Th$_{2}$Te in P6$_{3}$/mmc; r2SCAN; magnetic moment: 0.00 Bohr magnetons per atom
Mg$_{2}$NiPd in Fm$\bar{3}$m; PBEsol; magnetic moment: 0.00 Bohr magnetons per atom
CaZn$_{2}$ in P6$_{3}$/mmc; r2SCAN; magnetic moment: 0.00 Bohr magnetons per atom
Lu2(BO3)F3 in R32; r2SCAN; magnetic moment: 0.00 Bohr magnetons per atom
NaZrTcH$_{6}$ in F$\bar{4}$3m; r2SCAN; magnetic moment: 0.00 Bohr magnetons per atom
chalcopyrite copper aluminium ditelluride; r2SCAN+rVV10; magnetic moment: 0.00 Bohr magnetons per atom
CuAuH$_{2}$S$_{2}$ in P2/c; r2SCAN+D4; magnetic moment: 0.00 Bohr magnetons per atom
Fe$_{2}$AlSi in Fm$\bar{3}$m; r2SCAN (remark: the magnetic order is undecided); magnetic moment: 0.09 Bohr magnetons per atom
BaPr$_{2}$Zn$_{4}$S$_{8}$ in P2/m; r2SCAN (remark: 4f moments left out); magnetic moment: 0.00 Bohr magnetons per atom
ZnZrN$_{2}$ in P3m1; r2SCAN+D4; magnetic moment: 0.00 Bohr magnetons per atom
Ti4CO2N in R-3m; r2SCAN; magnetic moment: 0.00 Bohr magnetons per atom
Mn$_{2}$FeNi in P4mm; r2SCAN; magnetic moment: 0.00 Bohr magnetons per atom